Computed values

Sr2P (space group Fd-3m), (001) surface, 9.3 Å film by HSE06 → electron work function 2.63 eV
Co2Ni3As2, (010) film, about 11 Å thick (on the ordered crystal's own axes) by r²SCAN (remark: doubtful: the cell isn't fully relaxed) → electron work function 4.10 eV
Co3Al2Si (space group P4/mmm), (110) surface, 5.9 Å film by GGA-PBEsol → electron work function 4.97 eV
discandium trisulfide (Sc₂S₃), Bi incorporated on the S sublattice (3-fold site) in a sheet, substitution level 1/21 by TPSS (remark: doubtful) → electron work function 5.42 eV
MoRu₆ (space group C2/m, #12), (001) slab, thickness t = 11.9 Å by r²SCAN → electron work function 4.23 eV
LaCoGe₂ (space group Cmcm, #63), (001) slab, thickness t = 10.5 Å by GGA-PBEsol → electron work function 3.92 eV
Pt₃Ag₅ (space group P4/mmm, #123), (110) slab, thickness t = 4.0 Å by BLYP → electron work function 4.53 eV
Ca₄ZnAl (space group P4/mmm, #123), (110) slab, thickness t = 13.0 Å by r²SCAN → electron work function 3.02 eV
W8Cr (space group I4/mmm), (110) surface, 13.2 Å film by vdW-DF-cx → electron work function 4.64 eV
Mg5Rh4Ga2 (space group P-1), (001) surface, 7.5 Å film by HSE06 → electron work function 3.85 eV
NiCu₆ (space group C2/m, #12), (001) slab, thickness t = 22.5 Å by GGA-PBEsol → electron work function 4.62 eV
Cs₂TcBr₄I₂ (space group I4/mmm, #139), (100) slab, thickness t = 15.5 Å by HISS → electron work function 6.19 eV
NbRu3Co2Al4 (space group P4mm), (110) surface, 6.4 Å film by GGA-PBEsol → electron work function 4.78 eV
C54 TiGe2 (space group Fddd), (001) surface, 6.5 Å film by r²SCAN+rVV10 → electron work function 4.18 eV
Hf2Ni2Sn (space group P42/mnm), (100) surface, 10.5 Å film by HSE06 → electron work function 3.74 eV
NiIn₆Bi₂ (space group P6̄2m, #189), (101̄0) slab, thickness t = 20.6 Å by r²SCAN+rVV10 → electron work function 4.25 eV